## InPd$_{3}$Sr$_{2}$ (space group R-3m)
r²SCAN results
rigidity modulus: 28.3 GPa
tensile modulus: 75.4 GPa
Poisson ratio: 0.33
ρ: 7.69 g cm⁻³
bulk modulus (K): 74.7 GPa
universal anisotropy index A^U: 0.86

## LaY3N4 (space group P2/c)
r²SCAN shifted to the HSE06 gap results
theoretical energy difference ΔE (absorption onset minus band gap): 0.06 eV
photon energy at which the direct absorption coefficient reaches 10 μm⁻¹: 1.40 eV
linear absorption coefficient (direct transitions, 589 nm): 16 per μm
ideal solar cell efficiency η (thickness L = 0.5 μm, direct absorption): 31.2 %

## GaPd$_{2}$Y (space group P6$_{3}$/mmc)
r²SCAN results
enthalpy of formation: -0.92 eV atom⁻¹

## Ni$_{2}$Co (space group P-3m1)
r²SCAN results
rigidity modulus: 104 GPa
tensile modulus: 270 GPa
Poisson ratio: 0.30
ρ: 9.23 g cm⁻³
bulk modulus (K): 220 GPa
universal anisotropy index A^U: 1.3

## Gd$_{2}$O$_{5}$C (space group Ama2)
r²SCAN results
V/N: 12.7 Å3/atom

## PmCeCl$_{5}$ (space group P2$_{1}$/m)
r²SCAN+U shifted to the HSE06 gap results
remark: 4f levels left out
theoretical energy difference ΔE (absorption onset minus band gap): 0.49 eV
photon energy at which the direct absorption coefficient reaches 10 μm⁻¹: 1.58 eV
linear absorption coefficient (direct transitions, 589 nm): 0.95 per μm
ideal solar cell efficiency η (thickness L = 0.5 μm, direct absorption): 15.8 %

## Mg$_{3}$LaP$_{3}$ (space group R-3)
r²SCAN results
V/N: 23.9 Å3/atom

## AgSeS (space group R3m)
r²SCAN results
volume-normalised absorption cross-section of a small spherical particle in water over 400–700 nm: 26 μm²/μm³
volume-normalised absorption cross-section of a small spherical particle in water over 700–1350 nm: 21 μm²/μm³